DFT results

With DD-PBE0 on HSE06 geometries, we obtain for a C vacancy next to a substitutional Sc impurity at the Si site in 4H-carborundum [P6_3mc, no. 186] (4H polytype, charge 0, spin 1/2, on the hexagonal site of C and the quasi-cubic site of Si, about Cs symmetry, nucleus: C with 4 Si at 1.87 to 1.90 Å, 4.9 Å from the atom with the most spin, mean of 2 alike) an isotropic HFCC for ¹³C of 18.6 MHz, a dipolar part of the ¹³C hyperfine interaction, (A∥ − A_iso)/2 of 2.85 MHz and a ∫(ρ↑ − ρ↓) dV over the atom's Voronoi cell of 0.032 electrons.
Calculations on a substitutional Au atom in C (carbon) [Fd-3m, no. 227] (charge +2, spin 1/2, about C3v symmetry, nucleus: C with 4 C at 1.52 to 1.55 Å, 2.25 Å from the atom with the most spin, mean of 3 alike) with HSE yield an isotropic HFCC for ¹³C of 32.4 MHz, a dipolar part of the ¹³C hyperfine interaction, (A∥ − A_iso)/2 of 4.90 MHz, a ∫(ρ↑ − ρ↓) dV over the atom's Voronoi cell of 0.037 electrons, a s-orbital spin population in the atom's PAW sphere of 0.005 electrons and an atomic p spin population ρ_p (PAW sphere) of 0.023 electrons.